First-principles data

Q: What does LDA give for a (111)-oriented cubic O2W surface (Fm-3m) (d_slab = 14.1 Å)?
A: The near-Fermi-level density of states (DOS, window half-width ≈ 0.2 eV) is 1.315 states/eV per atom.